Simulation summary

[HSE06 hybrid DFT] Ta3Ge (space group I-4), r2SCAN structure: ⟨vF⟩ = 2.31 ×10⁵ m/s
[HSE06-D3(BJ)//r2SCAN+rVV10] dimer-reconstructed (100) face of Si₀.₅Ge₀.₅ with OH bound to each dimer's silicon atom and H to its germanium partner, alternating sides along the row, etch step (*Ge)(*GeH)(*Si)Si(OH) + HF(g) → (*Ge)(*GeH)SiF(OH) + *SiH (HF breaking the Si-Si back bond), at the Si that starts bonded to O at 1.66, Si at 2.36, Ge at 2.40 and Ge at 2.47 Å, whose 2.36 Å bond breaks, 1.22 nm² cell (remark: r2SCAN+rVV10 missed its lab check on barriers; one random arrangement of the alloy): energy barrier from the adsorbed reactants to the transition state = 1.93 eV, transition-state energy relative to the separated reactants = 1.27 eV, reverse barrier height = 2.09 eV
[scalar-relativistic ωB97M-V] an isolated pair of neutral Kr and Sn atoms, lowest electronic state found, classical scattering by the repulsive part of the potential, by centre-of-mass energy (remark: not checked against measurements): σMT(E = 100 eV) = 5.25 Å², σMT(E = 300 eV) = 3.22 Å², σMT(E = 1000 eV) = 1.79 Å², σMT(E = 3000 eV) = 0.932 Å²
[RPBE + transition-state theory with r2SCAN vibrations] Zr₄Al₃ (space group P6/mmm, No. 191), missing Al atom (v(Al)) (remark: the same calculation in r2SCAN missed its lab check on diffusion in compounds; a lower path may exist): log10 of the defect diffusion coefficient along the c axis in cm²/s at 300 °C = -52.3
[HSE06 hybrid DFT] monoclinic ZrO2 (space group P21/c), N on O's site next to a vacancy of O, charge 0, spin 1/2, on the O site with 4 Zr at a mean 2.21 Å and the O site with 3 Zr at a mean 2.09 Å, about C1 symmetry, nucleus: Zr with 6 O at 2.08 to 2.28 Å and 1 N at 2.21 Å, 6.23 Å from the atom with the most spin (remark: hardly checked against measurements for such a metal; the orbital term is left out, and may be large; the isotropic part lacks core polarization): b(⁹¹Zr) (axial hf coupling, A∥ = a + 2b) = -0.90 MHz
[r2SCAN meta-GGA] the Σ17 (223)[1-10] symmetric tilt grain boundary in rock-salt MgO: radius of the largest interstitial hole, to the nearest nucleus = 2.05 Å
[r2SCAN+rVV10] isolated Rh adatom on Rh(111) with 0.25 ML of Cu substituted into the surface layer (remark: this method missed its lab check on metal adatoms; the program warned about an electronic state; the slab's magnetism may be an artefact; the added element's arrangement is assumed): adatom adsorption energy E_ads (gas-phase atom as zero, negative if bound) = -4.158 eV
[r2SCAN meta-GGA] CrB-type YSi(010), Y termination, smooth bare surface, cut with its top layer 0.68 Å above the next (Si) layer, primitive surface cell: change in the topmost interlayer distance, relative to its unrelaxed value = -16.6 %
[harmonic transition-state theory on r2SCAN+rVV10//rev-vdW-DF2] decomposition SiCl₂F* → SiClF* + Cl* over Ni-terminated δ-Ni₂Si(100), indexed with b < a < c (remark: the same calculation in rev-vdW-DF2 missed its lab check on barriers; only an estimate, as no saddle converged): log10 k_fwd (s⁻¹) at 200 °C = 11.8, log10 k_fwd (s⁻¹) at 300 °C = 11.9, log10 k_fwd (s⁻¹) at 400 °C = 12.0, log10 of the site-normalized backward rate constant in s⁻¹ at unit coverages, 300 °C = 8.7
[r2SCAN meta-GGA] amorphous phase of InGaZnO₄ (270 K/ps quench), O atom (bonded to 1 In, 1 Ga and 1 Zn; 3.95 Å from the defect) at an O vacancy (charge +2; the missing O was bonded to 2 In and 2 Zn; nearest metals In at 2.2 Å, In at 2.4 Å, Zn at 2.7 Å, Zn at 2.9 Å and Zn at 3.1 Å) (remark: not checked against measurements; a learned potential made the glass; without the cell's charged background, about 0.2 eV higher per unit of positive charge; with the core hole its sign may differ): initial-state oxygen 1s core-electron binding energy minus its mean value in the film without defects = 0.15 eV, defect-induced initial-state shift in the O 1s binding energy of the same atom = 0.04 eV
[r2SCAN ΔSCF on r2SCAN+rVV10 geometries] β-Si3N4(0001) with 6.0 NH2 and 6.0 NH per nm², B atom (in BCl2H5HfN3; bonded to 2 N and 2 Cl) of the adsorbed product of the step Hf-N-H* + BCl3 → Hf-N-BCl2* + HCl (earlier: HfCl4 binds at N-H and loses Cl as HCl, then NH3 replaces the grafted group's Cl with NH2, releasing HCl (three times)), coverage 0.67 per nm² (remark: not checked against measurements; the product may have lower forms): B 1s CLS relative to B coordinated to 3 Cl in an isolated BCl₃ molecule = -5.05 eV, initial-state B 1s chemical shift referenced to B bonded to 3 Cl atoms in the free BCl₃ molecule = -3.82 eV, final-state term of ΔBE(B 1s) vs. gas-phase BCl₃ (reference B bonded to 3 Cl) = -1.23 eV
[r2SCAN meta-GGA] oxygen vacancy (V_O) in amorphous indium gallium zinc oxide with In:Ga:Zn = 5:1:3, mean over samples, Fermi level at the conduction band minimum, against ½O2 (remark: a learned potential made the glass; not checked against measurements): E_f at the most stable site (q = +2) = 1.36 eV, E_f at the most stable site (q = 0) = 2.69 eV
[optB88-vdW//rev-vdW-DF2] splitting of surface-bound OH into adsorbed hydrogen and oxygen atoms on Al/Ir-terminated IrAl(110) (remark: the same calculation in rev-vdW-DF2 missed its lab check): forward activation barrier from the adsorbed reactant = 0.86 eV
[r2SCAN+rVV10 with HSE06 band edges] wurtzite cadmium(II) selenide, Co interstitial (Coᵢ) (remark: a lower state may be missing): zero-phonon line for electron capture in charge state +2 = 0.98 eV, relaxation energy for electron capture in charge state +2 = 0.27 eV, 300 K emission peak width (FWHM) for capture of a CBM electron by the +2 charge state = 0.28 eV
[ωB97M-V/SMD//B3LYP-D4] cleavage of the Si–O bond by H₃PO₄ in water for the Si(OH)F₂-OSiH₃ cluster model of SiO₂, 3 further explicit waters, etchant at 1 mol/L, associative path (remark: this method missed its lab check): maximum Gibbs energy rise from the reactants or any minimum to a later transition state at 25 °C = 48.3 kJ/mol, base-10 logarithm of the per-bond Eyring rate in s⁻¹ at 25 °C and an etchant concentration of 1 mol L⁻¹ = 4.3, per-bond log_10(k_TST/L mol⁻¹ s⁻¹) at 25 °C in the dilute limit = 4.3
[DD-RSH-CAM] zinc monoxide, As interstitial (Asᵢ) (remark: a lower state may be missing; a further charge may be stable; this method missed its lab check): highest thermodynamically stable charge state = 3 e, minimum stable charge q_min = 0.00 e
[DFT (PBEsol)] Al at the Σ5(001) twist GB in fcc Ir, 1.35 solute atoms per nm² (remark: the same calculation in r2SCAN missed its lab check): energy change on moving the solute from its most stable bulk Ir site to the most stable segregation site (negative if bound) = -0.25 eV
[r2SCAN ΔSCF on r2SCAN+rVV10 geometries] clean monoclinic HfO₂(1̄11) slab, surface Hf atom (bonded to 6 O, and to N of the adsorbate; 1.3 Å below the adsorbate-free surface's top heavy atom; one of 2 alike) beside the adsorbed product of the step SiMe3(NMe2) → SiMe3* + NMe2*, coverage 0.76 per nm² (remark: its lab check passed, but had no case like this; the product may have lower forms; less sure for a transition metal in a compound): Hf 4f7/2 core-level shift with respect to the substrate line = -0.09 eV, ΔBE_initial(Hf 4f7/2) vs. substrate peak = -0.07 eV, final-state relaxation term in BE(Hf 4f7/2) − BE(substrate Hf 4f7/2) = -0.02 eV
[PBE0-D3(BJ)/SMD//B3LYP-D4] the aqueous cleavage of the Si-O bond of Si(OH)3-OGe(OH)3 (a cluster model of SiGe's oxide) by water, 3 further explicit waters, in pure water, associative path (remark: this method missed its lab check; in ωB97M-V/SMD it lies below a neighboring minimum, so is no barrier from that side): ΔG‡(TS1) vs. separated reactants (Si–O formation, 25 °C) = 52.1 kJ/mol, free energy of the third activated complex (H transfer) relative to the sum of the individual reactant free energies at 25 °C = 63.7 kJ/mol, G_rel of the 4th TS (Si–O bond-breaking step, 25 °C, separated reactants as reference) = 64.3 kJ/mol
[a collision-limit estimate on PBE0-D3(BJ) with Lindemann falloff] gas-phase reaction MoOF3 → MoF3 + O (remark: not checked against measurements): decadic logarithm of the maximum rate coefficient in s⁻¹ at 300 °C in 100 Pa of N₂ = -34.8
[transition-state theory on r2SCAN+rVV10] a-SiO₂ slab with 4.1 surface OH per nm², HfCl4 adsorbed on a full inhibitor layer of dichlorodimethylsilane (bound by SiMe2Cl2 + H* → SiC2H6Cl* + HCl; 2.8 per nm²), 1.45 nm² cell (remark: not checked against measurements; one patch of a glass that a learned potential made; the slab has a lower form; with estimated vibrations): log10 of the molecular desorption rate constant in s⁻¹ at 150 °C = 12.0
[CCSD(T)//ωB97X-D3(BJ)] the gas-phase dissociative electron attachment e⁻ + ZrHF3 → ZrHF2⁻ + F (remark: not checked against measurements): reaction threshold energy from thermochemistry at 0 K = 5.95 eV
[r2SCAN meta-GGA] LaIr₃Ge₂ (space group P6/mmm, No. 191), r2SCAN structure: ballistic-limit conductance per cross-sectional area, current crossing the (0001) plane = 0.708 ×10¹⁵ S/m², ballistic-limit conductance per cross-sectional area, current crossing the (101̄0) plane = 0.244 ×10¹⁵ S/m², ballistic-limit conductance per cross-sectional area, current crossing the (112̄0) plane = 0.245 ×10¹⁵ S/m², ballistic-limit conductance per cross-sectional area, current crossing the (101̄1) plane = 0.594 ×10¹⁵ S/m²
[RPBE ΔSCF on r2SCAN+rVV10 geometries] bare Mo(110), N atom (in C8H24N4Ta; bonded to 2 C and Ta, and to Mo of the surface; N-C 1.45 to 1.47 Å, N-Ta 2.35 Å, N-surface Mo 2.19 Å) of reacted Ta(NMe2)5 (split into C8H24N4Ta (on Mo) and C2H6N (on Mo)), coverage 0.89 per nm² (remark: its lab check passed, but had no case like this; other products may be lower): BE(N 1s) relative to the Fermi edge with single-line experimental calibration = 398.62 eV
[RPBE + dilute-defect thermodynamics] Cu₃Al (space group Pmmn, No. 59), missing Cu atom (v(Cu)), site of multiplicity 2 and symmetry mm2, with the a axis shorter than b (remark: the same calculation in r2SCAN missed its lab check on diffusion in compounds): apparent defect formation energy at 300 °C, stoichiometric composition = 0.88 eV, Arrhenius formation energy at 300 °C in Al-rich material (0.2 at.% excess Al) = 0.81 eV, Arrhenius formation energy at 300 °C in Cu-rich material (0.2 at.% excess Cu) = 0.94 eV
[r2SCAN+rVV10//rev-vdW-DF2] CH₃C(O)NC(ads) → CH₃(ads) + CNCO(ads) on Co(0001) (remark: the same calculation in rev-vdW-DF2 missed its lab check): forward activation barrier from the adsorbed reactant = 1.88 eV
[PBEsol ΔSCF on r2SCAN geometries] TaN(001)/a-HfO₂/TaN(001) MIM structure, mean line of the regular O atoms 3 to 5.5 Å from the metal in the amorphous HfO2 in a stack (remark: one small model of the interface; the oxide's binding energies are probably too high): O 1s XPS peak position in binding energy (EF = 0, calibrated to one measured peak) = 531.48 eV
[PBEsol on r2SCAN geometries] osmium (space group P6₃/mmc, No. 194), substitutional Cu dopant (Cu(Os)) (remark: not checked against measurements): E_sol(Cu) vs. bulk Cu = 1.42 eV
[HSE06 ΔSCF] Si4O5N2 on Si(001), O atom (bonded to 2 Si at 1.63 to 1.65 Å with an angle of 121°; 5.3 Å from the defect's centre; 1.9 Å into the Si from the interface) at interstitial H (charge -1; 0.7 Å into the Si from the interface) in a stack (remark: atoms' shifts narrowly missed their lab check; one small model of the interface): O 1s core-level shift (CLS) referenced to the same atom in the defect-free cell = -0.24 eV
[PBEsol on r2SCAN+rVV10 geometries] a free-standing (001) film of 6 cation layers cut from polar orthorhombic (Pca21) Hf0.5Zr0.5O2, polar axis c, Hf and Zr in alternate planes, with 2 NH3 taken up on each face per 26 Å² cell, faces named by its polarization as cut (remark: not checked against measurements; the film left that phase as it relaxed, and what it became depends on the search; rough, as the bare film leaves this phase): energy of adsorption on the initially bare film, per NH₃ (negative when energetically favoured) = -0.922 eV
[transition-state theory on ωB97M-V//r2SCAN+rVV10] a-Al₂O₃ slab with 7.2 surface OH per nm², isopropoxodimethylaluminium adsorbed on a full inhibitor layer of bis(dimethylamino)dimethylsilane (bound by SiMe2(NMe2)2 + H* → SiC4H12N* + C2H7N; 1.8 per nm²), less one molecule per cell,, 1.11 nm² cell, gas at 10 Pa (remark: not checked against measurements; one patch of a glass that a learned potential made; the slab has a lower form; with estimated vibrations): log10 of the equilibrium fractional coverage of the molecular (non-dissociated) precursor state at 250 °C, ignoring its reactions = 0.0
[rev-vdW-DF2] bare Cu(111) substrate, ordered monolayer of the phosphonic acid C6H2F5O3P (R-PO(OH)2 → RPO3H* + ½ H2, R = pentafluorophenyl), 3.64 molecules per nm², 2 per cell: average number of bonds formed with the substrate = 2.5 per molecule, avg. bond length, adsorbate O to substrate Cu = 2.14 Å